1. dicobalt hexacarbonyl tert-butylacetylene adsorbed on hydroxylated bixbyite In2O3(111), with 3.4 bridging OH per nm², undissociated, 0.56 molecules/nm²: r²SCAN+rVV10 (remark: a bond of the surface opens) shortest bond from adsorbate O to surface In 2.24 Å, shortest bond from adsorbate C to surface O 1.26 Å, largest change in C-O bond length on adsorption 0.206 Å, largest change in Co-C bond length on adsorption 0.134 Å, largest change in Co-Co bond length on adsorption 0.013 Å